Calculated properties

1. In4Ga3P6As (R3m), Sb substituting for P (site 1 of 6), 1 in 18: GGA-PBEsol (remark: doubtful: it relaxed to a cell whose proportions differ from the given one's by over 8%) substitution energy E_sub 0.34 eV
2. K2BaCd2Te4 (P-1), Hg substituting for Cd, 1 in 6: GGA-PBEsol substitution energy E_sub 0.46 eV
3. Ca2MgPd4Sb3 (P-4m2), neutral Vac_Pd defect (site 1 of 3), 30-atom cell: r2SCAN meta-GGA mean radial displacement of the defect's first coordination shell (positive outward) -0.113 Å, max. displacement of host atoms 0.115 Å
4. SnPt3Se8 (P-3m1), neutral Vac_Se defect (site 1 of 4), 36-atom cell, from the pure elements: rVV10 formation energy 1.78 eV
5. MgCoZn12 (C2/m), (110) facet, 11.7 Å film: HISS N(E) within ~0.2 eV of EF 0.218 states/eV per atom
6. Ba2Se3 (P-1), (010) facet, 14.7 Å film: HSE06 hybrid DFT mean nearest-neighbour distance 2.859 Å, slab thickness between the outermost nuclei 13.38 Å, closest atom–atom distance 2.431 Å
7. FeCoNi (P4/mmm), (110) facet, 5.2 Å film: GGA-PBEsol N(E) within ~0.2 eV of EF 1.206 states/eV per atom, spin polarization near EF -69.09 %, largest atomic spin magnetic moment 2.891 Bohr magnetons
8. ordered W0.5Mo0.5S2, neutral Vac_Mo defect in a sheet, 24-atom cell: GGA-PBEsol calculated largest gap near EF 0.874 eV, calculated ε(lowest unoccupied) − ε(highest occupied) 0.096 eV
9. Zr6PS9Te2, sheet, middle pair: r2SCAN meta-GGA ionization energy 6.07 eV
10. CaCr2B6 (Immm), neutral B vacancy (site 1 of 2), 27-atom cell, from the pure elements: PET-OMat-S (machine-learned potential) formation energy 1.93 eV
11. Y2Ni3 (Cmce): GGA-PBEsol N(E) within ~0.2 eV of EF 0.725 states/eV per atom, Voigt–Reuss–Hill shear modulus 29.69 GPa, Young's modulus E in the Hill approximation 81.73 GPa, Poisson's ratio (Hill) 0.376, vL (polycrystal) 4.635 km s⁻¹, transverse elastic wave velocity in the polycrystal 2.063 km s⁻¹
12. BaAgVTe3 (P21/m), (001) surface, 9.5 Å film: MS1 (remark: doubtful: it includes the strain energy of another functional's geometry) surface energy 0.32 J m-2
13. SrRh4Si3 (P4/mmm): mBEEF N(E) within ~0.4 eV of EF 0.357 states/eV per atom
14. LaSc3Al8 (P3m1), neutral La-on-Sc antisite (next to 12 Al, 3 La and 1 Sc), 36-atom cell, from the pure elements: PET-OMAD-S (machine-learned potential) formation energy -0.03 eV
15. vysotskite (PdS) (P42/m), Ca substituting for Pd (site 3 of 3), 1 in 16: vdW-DF-cx (remark: doubtful: it includes the strain energy of another functional's geometry) substitution energy E_sub -2.60 eV
16. LaCoAl (P21/c), (100) facet, 9.4 Å film: r²SCAN+rVV10 N(E) within ~0.2 eV of EF 0.773 states/eV per atom